First-principles data

GaTe, free-standing 2D crystal, bilayer, one layer rotated by 180°, Te directly above Ga by PBE0@PBE -> calculated band-gap energy 1.97 eV
Ti₂MoWC₂ in P3m1, periodic 1/1 multilayer by r²SCAN -> calculated band-gap energy 0.00 eV
Al2SeS, sheet, two layers, parallel, Se over a hollow by r²SCAN+D4 -> calculated band-gap energy 2.04 eV
GaAlAsP in P-4m2, 4 + 4 superlattice by HSE06@PBE -> calculated band-gap energy 1.90 eV
TaS₂, free-standing 2D crystal, bilayer, 0° twist, S atop Ta by rev-vdW-DF2 -> calculated band-gap energy 0.00 eV
MoSe₂, free-standing 2D crystal, untwisted bilayer, Se facing a hollow of the other layer by HSE06@PBE -> calculated band-gap energy 1.71 eV
Ni4PtGeSi2 in Pmm2, 1 + 1 superlattice by GGA-PBEsol -> calculated band-gap energy 0.00 eV
Y₂ScInN₄ in R3̄m, periodic 2/2 multilayer by DFT-LDA -> calculated band-gap energy 0.48 eV